Simulation summary

orthorhombic Mg3PN (space group Pnma) | a search for surface states (r²SCAN) (remark: may differ on a face or cut of like energy) | computed portion of the bandgap spanned by surface states: 0.42 eV | computed extent of occupied surface states into the band gap: 0.00 eV | computed band gap narrowing due to unoccupied surface states: 0.42 eV
zinc-blende MnN(110) slab (space group F-43m) | r2SCAN meta-GGA | E_vac − E_F: 4.10 eV